Task: estimate the HSE result for lithium at the magnesium position in rock-salt MgO (charge 0, spin 1/2, about C4v symmetry, nucleus: Mg with 6 O at 2.01 to 2.21 Å, 2.21 Å from the atom with the most spin) (remark: HSE06, which gave the structure, may spread the hole too far; the isotropic part lacks core polarization).
Answer: principal value of A(²⁵Mg) with the lowest magnitude 4.97 MHz, intermediate-magnitude principal value of the ²⁵Mg hyperfine tensor 6.90 MHz and largest-magnitude ²⁵Mg A-tensor eigenvalue 6.90 MHz